Calculated properties

Compound  Symmetry  System  Method  Lowest zone-center optical phonon frequency (negative if imaginary) [cm⁻¹]
Nb2MoZn  P4/mmm  -  optB88-vdW  132.7
cubic PtCu<sub>3</sub>  No. 221  under biaxial strain of -1.2% in the (001) plane  SevenNet-0 (machine-learned potential)  107.6